{"compound": "Mn-Fe-Co compound MnFe2Co", "space_group": "R-3m, no. 166", "system": "-1% uniaxial strain along [11-20]", "method": "PBE", "remark": "doubtful", "lattice constant c [Å]": 24.48, "crystallographic density Dx [g/cm3]": 8.574, "mean NN distance [Å]": 2.469, "minimum first-shell distance around Co [Å]": 2.469, "longest center-to-vertex distance in the Co coordination polyhedron [Å]": 2.503, "avg. transverse strain εT [%]": 0.255}
{"compound": "lead tin selenide PbSnSe2", "space_group": "R-3m, no. 166", "system": "+2.4% uniaxial strain along [11-20]", "method": "r2SCAN", "lattice constant c [Å]": 20.95, "crystallographic density Dx [g/cm3]": 7.013, "mean NN distance [Å]": 3.030, "minimum first-shell distance around Sn [Å]": 3.014, "longest center-to-vertex distance in the Sn coordination polyhedron [Å]": 3.037, "avg. transverse strain εT [%]": -0.729}
{"compound": "CaCl2H2K2", "space_group": "P4/mmm, no. 123", "method": "PBE+D3(BJ)", "remark": "doubtful", "lattice constant c [Å]": 9.327}
{"compound": "As4MgSi2Zn", "space_group": "I-4, no. 82", "system": "-3.6% uniaxial strain along [110]", "method": "r2SCAN", "lattice constant c [Å]": 11.10, "crystallographic density Dx [g/cm3]": 4.192, "mean NN distance [Å]": 2.386, "minimum first-shell distance around Si [Å]": 2.349, "longest center-to-vertex distance in the Si coordination polyhedron [Å]": 2.370, "avg. transverse strain εT [%]": 0.994}